formula, space group, method, computed absorption onset energy minus bandgap [eV], energy at which direct absorption first reaches 10 per micrometre [eV], direct-transition absorption coefficient α(589 nm) [per μm], maximum theoretical PV efficiency for a 0.5-micrometer-thick absorber (direct absorption only) [%]
Sr3Ca2Bi4, P21/c, r2SCAN shifted to the HSE06 gap + spin-orbit coupling, 0.14, 1.67, 28, 3.6
Ac1 Na3 Sb2 Se6, "C2/m, monoclinic", r2SCAN+rVV10 shifted to the HSE06 gap, 0.24, 2.57, 0.00, 12.7
Co1 F6 Fe1 Fr1, "Imma, orthorhombic", r2SCAN+U shifted to the HSE06 gap, 1.43, 4.69, 0.00, 0.8
Ba2 Mo1 N3, "P-1, triclinic", r2SCAN shifted to the HSE06 gap, 0.12, 2.31, 8.0, 29.1